{"compound": "amorphous Si3N4 with 4.3 NH2 and 4.3 NH per nm²", "system": "1,2,4-triazole adsorbed, 1.16 nm² cell", "method": "r2SCAN+rVV10", "remark": "one patch of a glass that a learned potential made; the slab has a lower form", "minimum interatomic distance between H of the adsorbed molecule and N of the substrate surface [angstrom]": 1.88, "minimum interatomic distance between N of the adsorbed molecule and H of the substrate surface [angstrom]": 2.15, "maximum adsorption-induced N–H bond stretching in the molecule [%]": 3, "sum of the Bader net atomic charges over the adsorbed molecule [e]": -0.04}